Computed values

crystal, case, method, remark, result
V_O + F near the interface of o-Hf0.5Zr0.5O2(100) on amorphous SiO2, 1.9 Å into the amorphous SiO2 from interface 1, r2SCAN, one site in one model; the same calculation in HSE06 missed its lab check, thermodynamic transition level (+1/-1) with respect to the valence band maximum of orthorhombic Hf0.5Zr0.5O2 2.50 eV
an O vacancy near the interface of orthorhombic Hf0.5Zr0.5O2(100) on amorphous Al2O3, 0.7 Å into the amorphous Al2O3 from interface 1, HISS, one site in one model; a lower structure may be missing; the same calculation in HSE06 missed its lab check, thermodynamic transition level (+2/+1) with respect to the valence band maximum of orthorhombic Hf0.5Zr0.5O2 5.10 eV